A surface O atom (bonded to H and 2 La, and to Hf of the adsorbate; 0.1 Å below the adsorbate-free surface's top heavy atom) beside the adsorbed product of the step O-Hf(C5H5)(NMe2)2* + H2O → O-Hf(C5H5)(NMe2)(OH)* + HNMe2 (earlier: HfCp(NMe2)3 binds at O-H and loses NMe2 as HNMe2) on La2O3(0001) (hexagonal, hydroxylated, 10.0 OH/nm²) (coverage 0.83 per nm²) was studied in r2SCAN ΔSCF on r2SCAN+rVV10 geometries (remark: its lab check passed, but had no case like this; one of several forms of this termination; the surface is metastable, as it has a lower form; the substrate's O line converged slowly; the product may have lower forms), where its initial-state contribution to the substrate-referenced oxygen 1s binding-energy shift equals 1.58 eV.